We ran DFT (r2SCAN) on the (001) surface of scheelite-type BaWO4 [I41/a] (9.4 Å film) and found that its ionization potential is 7.26 eV.
We ran DFT (PBEsol) on Ga2Al8P4Sb5As [C2] and found that its formation energy is -0.24 eV/atom.
When TaMoSiC3 [Cm, no. 8] is calculated with PET-OMAD-S (machine-learned potential), the bulk modulus is 216 GPa.
When the As_Si defect (site 1 of 6) in GeSi6C [Pmm2, no. 25] (1/48 substitution) is calculated with DFT (r2SCAN), the lattice constant a is 3.675 Å, the lattice constant b is 3.675 Å, the lattice constant c is 10.45 Å, the mean distance from the doped site to its 4 nearest neighbours is 2.370 Å and the change in volume per atom is 0.096 %.
We ran hybrid DFT (HSE06) on the neutral V_Zr defect in ScZrSi (scandium zirconium silicide) [P4/nmm, no. 129] (24-site supercell) and found that its density of states within about 0.4 eV of the Fermi level is 0.567 states/eV per atom.
When Ti2Mn2Co2GaAl [P-4m2, no. 115] is calculated with DFT (r2SCAN) (remark: doubtful), the lattice constant a is 4.243 Å and the lattice constant c is 6.012 Å.
When the neutral V_O defect (next to 1 Ta and 1 Ti) in MgTiTa2O8 (magnesium titanium tantalum oxide) [C2, no. 5] (supercell size: 24 atoms, reference: pure elements) is calculated with SCAN+rVV10 (remark: doubtful: it includes the strain energy of another functional's geometry), the formation energy is 5.64 eV.
When La3FeAl3Si2 [P31m] is calculated with DFT (r2SCAN), the lattice constant a is 7.145 Å and the lattice constant c is 4.409 Å.
We ran DFT (r2SCAN) on the Y-Ni-Zn compound YNi2Zn [Pmma, no. 51] and found that its formation energy is -0.41 eV/atom.
When a (010) slab of Rb2SrSn2Se4 (rubidium strontium tin selenide) [C2/m, no. 12] (slab thickness = 8.4 Å) is calculated with hybrid DFT (HSE06), the calculated band gap is 1.88 eV.
When a (11-20) slab of Hf2ZrTiN4 (hafnium zirconium titanium nitride) [P3m1, no. 156] (slab thickness = 7.7 Å) is calculated with DFT (PBEsol), the calculated band gap is 0.00 eV.
When the Si_Ge defect (site 1 of 3) in La2Cu4Ge3As [P4mm, no. 99] (1/9 substitution) is calculated with SG4, the density of states within about 0.4 eV of the Fermi level is 0.259 states/eV per atom.
We ran rev-vdW-DF2 on the neutral Si_Au defect in BaAu2SiSe4 [I222, no. 23] (32-site supercell) and found that its net spin moment of the cell is 0.908 μB and its largest spin moment on one atom is 0.126 μB.
We ran GAM on a (11-20) slab of VCoSi (vanadium cobalt silicide) [R-3m, no. 166] (slab thickness = 7.5 Å) (remark: doubtful) and found that its largest spin moment on one atom is 2.258 μB.
We ran DFT (r2SCAN) on TlAlPo2 (101) [I4/mcm, no. 140] (slab thickness = 5.4 Å) and found that its surface energy is 0.14 J/m2.
When a (001) slab of Zr-Al compound Zr4Al [I4/m, no. 87] (slab thickness = 4.2 Å) is calculated with r2SCAN+rVV10, the calculated band gap is 0.00 eV.
We ran PET-MAD-S 1.6 (machine-learned potential) on HfPo (001) [Fm-3m, no. 225] (slab thickness = 8.9 Å) and found that its surface energy is 0.12 J/m2.
We ran hybrid DFT (HSE06) on the (11-20) surface of ZrCuAl [P-6m2] (8.4 Å film) and found that its density of states within about 0.4 eV of the Fermi level is 0.640 states/eV per atom.
When a neutral Cd-on-Mg antisite (next to 3 S and 1 Se) in Mg3Cd3S2Se4 [P3m1] (36-atom cell, from the pure elements) is calculated with rMS-RPBEl (remark: doubtful: it includes the strain energy of another functional's geometry), the formation energy is 1.64 eV.
We ran DFT-LDA on a (010) slab of Ta2SnO6 (tantalum tin oxide) [C2/m, no. 12] (slab thickness = 7.7 Å) (remark: doubtful: it includes the strain energy of another functional's geometry) and found that its surface energy is 0.77 J/m2.
When half-Heusler ZrPdGe (110) (slab thickness = 6.5 Å) is calculated with DFT (r2SCAN) (remark: doubtful), the surface energy is 2.03 J/m2.
When TlAgMnSnBr6 [R3, no. 146] is calculated with MS0, the formation energy is -0.79 eV/atom.
We ran DFT (r2SCAN) on LuPtAs (lutetium platinum arsenide) [P6_3/mmc, no. 194] and found that its lattice constant a is 4.229 Å and its lattice constant c is 14.96 Å.
We ran DFT (PBEsol) on MgCd3HgTe5 (magnesium cadmium mercury telluride) [Cm, no. 8] and found that its calculated smallest direct gap is 0.568 eV.